{"compound": "Ca3Ag2Zn", "space_group": "Cmmm", "method": "GGA-PBEsol", "bulk elastic modulus [GPa]": 41}
{"compound": "Mg4GaPb", "space_group": "P4/mmm, No. 123", "method": "r²SCAN", "bulk elastic modulus [GPa]": 44}
{"compound": "CrRu2", "space_group": "Pnma, No. 62", "method": "MACE-MPA-0 (machine-learned potential)", "bulk elastic modulus [GPa]": 284}
{"compound": "Sc2TaNbO8", "space_group": "Immm, No. 71", "method": "GGA-PBEsol", "bulk elastic modulus [GPa]": 201}
{"compound": "Sr4CaBi2O2", "space_group": "P4/mmm, No. 123", "method": "SevenNet-0 (machine-learned potential)", "bulk elastic modulus [GPa]": 39}
{"compound": "Rh8Pt", "space_group": "I4/mmm", "method": "SevenNet-0 (machine-learned potential)", "bulk elastic modulus [GPa]": 264}
{"compound": "Mo3WCr9", "space_group": "R3m, No. 160", "method": "PET-OMat-S (machine-learned potential)", "bulk elastic modulus [GPa]": 231}
{"compound": "MnTi2S4", "space_group": "C2/m", "method": "PET-OMat-S (machine-learned potential)", "bulk elastic modulus [GPa]": 63}